Simulation summary

| formula | functional | r(Mo–H) within the adsorbate [Å] | maximum Mo-Cl bond length within the adsorbate [Å] | r(Mo–O) within the adsorbate [Å] |
|---|---|---|---|---|
| MoO(C2H5)Cl2 on Mo(110) | rev-vdW-DF2 | 2.17 | 2.81 | 2.14 |